{"formula": "Cd₂Hg₃S₃Se₂", "sg": "Imm2, #44", "case": "+2.4% biaxial strain in the (001) plane", "xc": "PET-OMat-S (machine-learned potential)", "strain energy per atom [meV atom⁻¹]": 3.956, "mean in-plane stress (negative in compression) [GPa]": 0.926}
{"formula": "In₃GaSe₃S", "sg": "Cm, #8", "case": "+0.5% uniaxial strain along [001]", "xc": "rVV10", "strain energy per atom [meV atom⁻¹]": 0.124, "uniaxial stress (tension positive) [GPa]": 0.276}
{"formula": "SrBeSbH", "sg": "P3m1, #156", "case": "+3% uniaxial strain along [0001], other dimensions held", "xc": "DFT-LDA", "strain energy per atom [meV atom⁻¹]": 4.071, "uniaxial stress (tension positive) [GPa]": 2.405}
{"formula": "ZnWN₂", "sg": "P6₃/mmc, #194", "case": "-2.25% biaxial strain in the (10-10) plane", "xc": "r²SCAN", "strain energy per atom [meV atom⁻¹]": 19.42, "mean in-plane stress (negative in compression) [GPa]": -14.41}
{"formula": "BaRhO₆I", "sg": "P312, #149", "case": "+6.75% shear strain between [11-20] and [0001]", "xc": "r²SCAN", "strain energy per atom [meV atom⁻¹]": 6.961, "σ_shear [GPa]": 2.026}
{"formula": "zircon-type YVO₄", "case": "-1.5% biaxial strain in the (001) plane", "xc": "GGA-PBEsol", "strain energy per atom [meV atom⁻¹]": 4.836, "mean in-plane stress (negative in compression) [GPa]": -4.058}
{"formula": "Zr4Mo4Al3Ga", "sg": "Amm2", "case": "-2.4% biaxial strain in the (001) plane", "xc": "HSE", "remark": "doubtful", "strain energy per atom [meV atom⁻¹]": 20.43}
{"formula": "MgSiO₃", "sg": "C2/m, #12", "case": "+2.4% biaxial strain in the (001) plane, other dimensions held", "xc": "GGA-PBEsol", "strain energy per atom [meV atom⁻¹]": 10.68, "mean in-plane stress (negative in compression) [GPa]": 7.067}
{"formula": "HfAl₅", "sg": "Cmmm, #65", "case": "-1% uniaxial strain along [001]", "xc": "PET-OMat-S (machine-learned potential)", "strain energy per atom [meV atom⁻¹]": 0.568, "uniaxial stress (tension positive) [GPa]": -1.049}
{"formula": "LaLu₃N₂Se₂F₂", "sg": "Cm, #8", "case": "+1% biaxial strain in the (010) plane", "xc": "r²SCAN", "strain energy per atom [meV atom⁻¹]": 1.594, "mean in-plane stress (negative in compression) [GPa]": 1.322}
{"formula": "B1 SrO", "case": "-1.6% biaxial strain in the (001) plane", "xc": "GGA-PBEsol", "strain energy per atom [meV atom⁻¹]": 6.337, "mean in-plane stress (negative in compression) [GPa]": -3.731}
{"formula": "antiperovskite Sr3PbO", "sg": "Pm-3m", "case": "+2% biaxial strain in the (110) plane", "xc": "GGA-PBEsol", "strain energy per atom [meV atom⁻¹]": 6.852, "mean in-plane stress (negative in compression) [GPa]": 2.007}